DFT results

compound	symmetry	functional	min. optical phonon freq. at Γ (imag. as negative) [cm-1]
tetragonal ordered Mg0.5Hg0.25Zn0.25Se	P-4m2, no. 115	BEEF-vdW	15.50